According to r2SCAN+SOC, LaPdAl (P-6m2, #187) has an energy of formation of -0.8 eV per atom.
At the r2SCAN level, Ga5PAsSb3 (Imm2, #44) shows an energy of formation of -0.3 eV per atom.